First-principles data

We ran r2SCAN+rVV10 on AlSBr (#29) and found that its effective electron mass in the c direction is 0.56 m0, its electron effective mass along a is 1.8 m0 and its electron m* (∥ b) is 21 m0.

When La2Rh3IrGa4 (#115) is calculated with DFT-r2SCAN, the La 5d orbital occupancy per atom is 1.9, the occupied La 5d band center relative to the Fermi level is -2.82 eV, the La 4f orbital occupancy per atom is 0.2, the occupied La 4f band center relative to the Fermi level is -1.91 eV, the Rh 4d orbital occupancy per atom is 8.4 and the occupied Rh 4d band center relative to the Fermi level is -2.47 eV.